DFT results

ordered Ba$_{0.75}$Ca$_{0.25}$S [Cmmm] / r2SCAN+rVV10 / vibrational free energy at 50 K: 26 meV per atom / vibrational free energy at 100 K: 21 meV per atom / vibrational free energy at 200 K: -1 meV per atom / vibrational free energy at 298 K: -34 meV per atom / vibrational free energy at 600 K: -179 meV per atom / vibrational free energy at 1000 K: -432 meV per atom